DFT results

Calculations on an O₂ molecule at an interstitial site in amorphous InGaZnO with an In:Ga:Zn ratio of 1:1:4 (at a site beside a void where it rests at charge 0 as a triplet O2 molecule, with O bonded to Zn at 2.44 Å, and O bonded to no metal) with DD-PBE0 (remark: a learned potential made the glass; not checked against measurements, and a related check on crystals missed; one site in one model) yield an effective U parameter (correlation energy) of 0.73 eV. Calculations on O interstitial in amorphous In-Ga-Zn-O (In:Ga:Zn = 3:1:1) (at a site where it rests at charge 0 as a peroxide ion, with O bonded to Ga at 2.08 Å, In at 2.11 Å, and O bonded to In at 2.18 Å, In at 2.24 Å, In at 2.43 Å) with r2SCAN meta-GGA (remark: a learned potential made the glass; not checked against measurements, and a related check on crystals missed; a single hole may be bound too weakly; one site in one model; a lower form of another sort isn't counted) yield an effective U parameter (correlation energy) of -0.23 eV. Calculations on a single O₂ molecule in an interstitial position in amorphous 2:1 In-Zn oxide (at a site beside a void where it rests at charge 0 as a triplet O2 molecule, with O bonded to Zn at 2.20 Å, and O bonded to Zn at 2.22 Å) with DD-PBE0 (remark: a learned potential made the glass; not checked against measurements, and a related check on crystals missed; one site in one model; includes a lasting rearrangement of the glass) yield an effective U parameter (correlation energy) of 0.05 eV. Calculations on the N_O defect in a-In-Ga-Zn-O with a cation ratio of In:Ga:Zn = 1:3:2 (at an O site originally bonded to Ga at 1.84 Å, Zn at 1.89 Å, In at 2.16 Å) with HISS (remark: a learned potential made the glass; not checked against measurements, and a related check on crystals missed; a single hole may be bound too weakly; one site in one model; may include the glass's own relaxation) yield an effective U parameter (correlation energy) of 1.22 eV. With HISS, we obtain for O interstitial in an amorphous In-Ga mixed oxide (In:Ga = 1:1 by moles of metal) (at a site where it rests at charge 0 as a peroxide ion, with O bonded to Ga at 1.93 Å, Ga at 1.94 Å, and O bonded to Ga at 1.98 Å, In at 2.15 Å) (remark: a learned potential made the glass; not checked against measurements, and a related check on crystals missed; a single hole may be bound too weakly; one site in one model; includes a lasting rearrangement of the glass) an effective U parameter (correlation energy) of -0.47 eV. With DD-PBE0, we obtain for nitrogen incorporated in place of oxygen in an amorphous In-Zn-O network (In-to-Zn ratio of 1 to 3) (at an O site originally bonded to Zn at 2.02 Å, In at 2.11 Å, In at 2.11 Å, In at 2.45 Å) (remark: a learned potential made the glass; not checked against measurements, and a related check on crystals missed; a single hole may be bound too weakly; one site in one model) an effective U parameter (correlation energy) of 0.24 eV. With TASK, we obtain for a-ZrO₂/a-SiO₂ interface with a nearby oxygen vacancy (0.3 Å into the amorphous ZrO2 from interface 1, at a site bonded to 1 Si + 1 Zr) (remark: one site in one model; a lower structure may be missing; the same calculation in HSE06 missed its lab check) a Hubbard U of the defect level, U_eff, with q = +1 as the middle charge state of -1.94 eV. With HSE06 hybrid DFT, we obtain for O_i in amorphous InGaZnO₄ generated with a cooling rate of 270 K/ps (at a site where it rests at charge 0 as a peroxide ion, with O bonded to In at 2.16 Å, In at 2.19 Å, Zn at 2.37 Å, and O bonded to Zn at 1.96 Å, Zn at 2.06 Å) (remark: a learned potential made the glass; not checked against measurements, and a related check on crystals missed; a single hole may be bound too weakly; one site in one model; a lower form of another sort isn't counted) an effective U parameter (correlation energy) of -0.99 eV.